DFT results

ωB97X-D3(BJ) predicts that the gas-phase ligand-exchange reaction CrO2Cl2 + Al(CH3)3 → CrO2(CH3)Cl + Al(CH3)2Cl has a Cr-Cl distance (reacting bond in the first reactant) of 2.11 Å, a Cr-Cl Mayer bond order (reacting bond in the first reactant) of 1.05, a Hirshfeld charge on the Cr in the first reactant of 0.70 e, a Al-C distance (reacting bond in the second reactant) of 1.96 Å, a Al-C Mayer bond order (reacting bond in the second reactant) of 1.05 and a Hirshfeld charge on the Al in the second reactant of 0.59 e.